Simulation summary

When Cd3ZnTeSe3 in Amm2 is calculated with Stillinger-Weber (force field), the bulk modulus B is 55 GPa.

We ran HSE06@PBE on a two-dimensional (2D) nanosheet of ordered InTe0.5Se0.5 in Cm (layer number N = 1) and found that its calculated minimum direct energy gap is 2.156 eV.

We ran DFT (PBE) on the ordered PtGe0.5Si0.5 (010) surface in P2_1/m (thickness t = 5.5 Å) and found that its electron work function is 4.73 eV.

We ran HSE06@PBE on Rb4Ca3CdCl12 in Im-3m and found that its calculated E_gap is 6.18 eV.